Compound & Symmetry & System & Functional & Remark & Result & expt. \\
\hline
Hf2Zn & I4/mmm & Ti substituting for Hf, 1 in 18 & r2SCAN+SOC & - & average DOS within approximately ±0.4 eV of the Fermi level 0.650 states/eV per atom & - \\
YLuCu4O8 & I-4, tetragonal & - & DFT (r2SCAN) & - & volume per atom 10.7 Å³ per atom & - \\
YScPt & P-62m, hexagonal & (10-10) face, slab thickness = 6.1 Å & DFT (r2SCAN) & - & specific surface energy 1.34 J m-2 & - \\
MgZrPd2 & Fm-3m & (110) surface, 11.4 Å film & mBEEF & - & specific surface energy 1.36 J m-2 & - \\
clinoenstatite-type MgGeO3 & - & substitutional B on the Ge site (BGe), 1/8 substitution & hybrid DFT (HSE06) & - & lattice constant a 9.509 Å; b lattice parameter 8.965 Å; c-axis lattice parameter 5.109 Å; mean dopant–neighbour distance over the 4 closest atoms 1.501 Å; per-atom volume change ΔV/V_0 -2.257 % & - \\
Be3Nb & R-3m, rhombohedral & neutral Nb vacancy defect (VNb) (16-fold site), 48-atom cell, Nb-rich growth conditions & DFT-PBEsol & - & E_form 3.76 eV & - \\
Ni3N & P6322, hexagonal & - & r2SCAN+rVV10 & - & average DOS within approximately ±0.4 eV of the Fermi level 0.645 states/eV per atom & - \\
Ir3PtAl4 & Pmmm, orthorhombic & - & DFT (r2SCAN) & - & crystallographic density D_x 13.33 g/cc; mean nearest-neighbour distance 2.600 Å; mean interatomic distance between iridium and its 14 nearest neighbouring atoms 2.789 Å & - \\
Y2PdSe & R-3m, rhombohedral & substitutional Te on the Se site (TeSe), 1/7 substitution & DFT (r2SCAN) & - & substitution energy 0.92 eV & - \\
CeRuAsO & P4/nmm, tetragonal & (101) face, slab thickness = 7.2 Å & DFT-PBEsol & - & mean nearest-neighbour distance 2.283 Å; separation of the film's two opposite outermost atomic planes 5.839 Å; smallest interatomic separation 2.115 Å & - \\
UV2 & Fd-3m, cubic & substitutional La on the U site (La_U), 1/8 substitution & PBEsol+SOC & - & substitution energy 1.40 eV & - \\
CuP4 & P21/c, monoclinic & - & hybrid DFT (HSE06) & doubtful: it includes the strain energy of another functional's geometry & formation enthalpy -0.02 eV atom⁻¹ & - \\
IrNiSi4 & R-3m & (11-20) surface, 7.8 Å film & rev-vdW-DF2 & doubtful: it includes the strain energy of another functional's geometry & specific surface energy 1.46 J m-2 & - \\
NiTeO2 & P1, triclinic & neutral O vacancy defect (VO) (site 7 of 8), simulation box of 32 atoms & DFT (r2SCAN) & - & net μ_spin per cell 0.000 μ_B; maximum spin magnetic moment on a single atom 1.411 μ_B & - \\
ZrTi2SnS8 & P2/m & Sb substituting for Sn, 1 in 4 & PET-OMat-S+D3(BJ) (machine-learned potential) & - & substitution energy 0.68 eV & - \\
La3Zn2Sn2 & Immm & - & r2SCAN+D3(BJ) & - & average DOS within approximately ±0.4 eV of the Fermi level 0.764 states/eV per atom & - \\
BaMg6Zn4 & P-6m2 & In substituting for Zn (8-fold site), 1 in 12 & DFT-PBEsol & - & average DOS within approximately ±0.4 eV of the Fermi level 0.394 states/eV per atom & - \\
ordered In0.5Ga0.5S0.5Se0.5 & C2/m, monoclinic & neutral O interstitial defect (O_i), simulation box of 24 atoms & r2SCAN+D3(BJ) & - & largest atomic shift in the host crystal 0.333 Å & - \\
Sr2GeO4 & P21/m, monoclinic & - & BEEF-vdW & - & theoretical band gap 3.91 eV & - \\
Pb3Sn2Se2Te3 & C2/m, monoclinic & (100) face, slab thickness = 6.4 Å & DFT-PBEsol & - & specific surface energy 0.48 J m-2 & - \\
Zr2Ta3C5 & I4/mmm & - & MACE-MPA-0 (machine-learned potential) & - & volume per atom 11.9 Å³ per atom & - \\
MgNiP2O7 & C2, monoclinic & - & DD-r2SCANH & - & theoretical maximum bandgap in the neighbourhood of the Fermi energy 7.883 eV; theoretical energy of the lowest unoccupied state relative to the highest occupied state 7.883 eV; maximum spin magnetic moment on a single atom 1.818 μ_B & - \\
V5Ge & Cmmm & (100) surface, 6.2 Å film & DFT (r2SCAN) & - & work function Φ 4.90 eV & - \\
ordered Sc0.125In0.875N & C2/m, monoclinic & substitutional C on the N site (CN) (site 1 of 4), 1/16 substitution & DFT-PBEsol & doubtful & net μ_spin per cell 0.225 μ_B; maximum spin magnetic moment on a single atom 0.065 μ_B & - \\
La5YAs6 & C2/m, monoclinic & - & PET-OMAD-S (machine-learned potential) & without LO-TO splitting & ω_max(Γ) 160 cm-1 & - \\
ScZrIrAg & F-43m, cubic & neutral Ag vacancy defect (VAg), simulation box of 32 atoms & DFT (r2SCAN) & - & average outward movement of the atoms coordinating the defect site -0.098 Å; largest atomic shift in the host crystal 0.150 Å & - \\
ordered MgS0.6Te0.2Se0.2 & Imm2, orthorhombic & - & DFT (r2SCAN) & - & formation enthalpy -1.45 eV atom⁻¹ & - \\
Mg3NiO4 & Pm-3m, cubic & substitutional Fe on the Ni site (FeNi), 1/8 substitution & DFT-PBEsol & doubtful: the moment doesn't fit the electron count, so bands are partly filled on this k-mesh & net μ_spin per cell 2.414 μ_B; maximum spin magnetic moment on a single atom 3.302 μ_B & - \\
Ti3MnPd4 & P4/mmm, tetragonal & (110) face, slab thickness = 8.7 Å & vdW-DF3-opt1 & doubtful: it includes the strain energy of another functional's geometry & specific surface energy 2.05 J m-2 & - \\
Cr & Pm-3n, cubic & (001) face, slab thickness = 10.7 Å & hybrid DFT (HSE06) & - & theoretical band gap 0.00 eV & bulk Cr (phase not stated): band gap = 0 eV (metallic, no gap) \\
Nb3Mo13 & Pm-3m, cubic & substitutional Ti on the Mo site (TiMo) (site 3 of 4), 1/26 substitution & DFT (r2SCAN) & - & lattice constant a 6.352 Å; mean dopant–neighbour distance over the 8 closest atoms 2.764 Å; per-atom volume change ΔV/V_0 0.139 % & - \\
In4Al2B2Sb5As3 & Imm2, orthorhombic & - & DFT (r2SCAN) & - & volume per atom 26.9 Å³ per atom & - \\